Simulation summary

monoclinic AgInSn (P2/m, #10) | DFT-r2SCAN | volume: 23 Å³ per atom